Computed values

- AgPN2 (I-4m2): r²SCAN formation energy -0.05 eV atom⁻¹
- Ti3VCo2O (Fd-3m): GGA-PBEsol formation energy -1.08 eV atom⁻¹
- NiSc2 (Fd-3m, no. 227): r²SCAN formation energy -0.32 eV atom⁻¹
- K2Br (P6_3/mmc, no. 194): r2SCAN+rVV10 formation energy -1.25 eV atom⁻¹
- antifluorite Mg2Ge (Fm-3m): SCAN formation energy -0.32 eV atom⁻¹ [experiment: formation enthalpy -115 kJ/mol, or -0.399 eV/atom (CaF2 type (C1), 298 K)]
- SnGe (F-43m): r²SCAN formation energy 0.03 eV atom⁻¹
- CsCu4As2 (R-3m): r2SCAN+rVV10 formation energy -0.21 eV atom⁻¹
- Ta2Zr2C3N (R-3m, no. 166): r²SCAN formation energy -1.12 eV atom⁻¹
- MnTi2O6 (Pnnm): r2SCAN+U formation energy -2.80 eV atom⁻¹
- Al2Mn3Te6 (P-31c, no. 163): r²SCAN formation energy -0.43 eV atom⁻¹
- GeSi4H2 (P-3m1): r2SCAN+D4 formation energy 0.04 eV atom⁻¹
- Os9Cu7Zn2H2 (P3m1), no spin: r²SCAN formation energy 0.07 eV atom⁻¹